DFT results

Within HSE06, Zr2ZnIn in Pmmm, #47 is found to have a theoretical band gap of 0.0 eV.
Within PBEsol, CuNi2Si in I4/mcm, #140 (using the PtNi2Si cell parameters) is found to have a mean density of states in a window of roughly ±0.4 eV centred on EF of 0.578 states/eV per atom.
MnPd2O6 in P-31m, #162 was studied in PBEsol+DMFT, where its theoretical band gap equals 1.5 eV.
SrHgF4 in P4/mmm, #123 was studied in HSE06, where its crystallographic density Dx equals 6.541 g cm⁻³, its average nearest-neighbor distance ⟨dNN⟩ equals 2.451 Å, its lattice parameter a equals 4.031 Å, its length of lattice vector c equals 5.690 Å and its average distance from the Sr site to its 8 nearest neighbors equals 2.491 Å.
PbSn in R-3m, #166 (-3% [1-100] uniaxial strain) was studied in PET-OMat-S (machine-learned potential), where its E(ε) − E(0) equals 3.654 meV atom⁻¹ and its σ_uniaxial (tensile > 0) equals -1.018 GPa.
Ca2CoPt3 in C2/m, #12 was studied in TM, where its formation energy from the elements equals -0.6 eV/atom.
ordered CaAl0.5In1.5O4 in Pm, #6 was studied in LDA (remark: doubtful: the cell and its end members may not have kept one structure), where its mixing energy relative to CaAl2O4 and CaIn2O4 in the P21/m structure equals 35.37 meV atom⁻¹.
Within r2SCAN, ordered Mg0.5Cd0.5Te0.25S0.75 in Cm, #8 is found to have a theoretical band gap of 1.5 eV.
InB3Sb2As2 in Amm2, #38 (-1.5% biaxial strain parallel to (001)) was studied in r2SCAN, where its theoretical band gap equals 0.0 eV.
defect chalcopyrite MnGa2S4 (+3% biaxial strain parallel to (001)) was studied in r2SCAN, where its lowest zone-centre optic mode frequency (negative when imaginary) equals 107.3 cm^-1.
KAgZn3O4 in Cm (+0.8% biaxial strain in the (010) plane) was studied in HSE06 (remark: without LO-TO splitting), where its top zone-centre optical mode equals 594 cm^-1.
GeSi3 in P-4m2 was studied in PET-MAD-S 1.6 (machine-learned potential), where its volume per atom equals 21 Å3/atom.
ZrSnO4 in C2/m, #12 was studied in PET-OMat-S+D3(BJ) (machine-learned potential), where its volume per atom equals 15 Å3/atom.
Fr2MoOCl5 in I4mm was studied in PBEsol+U, where its magnetic moment equals 0.1 Bohr magnetons per atom.
Within PBEsol, YInNb2O8 in P2 is found to have a formation energy from the elements of -2.8 eV/atom.
Within PBEsol, Zr4PdPt3Ge4 in P-43m is found to have a lowest zone-centre optic mode frequency (negative when imaginary) of 100.7 cm^-1 and a linear birefringence (e-ray index minus o-ray index) of 0.000.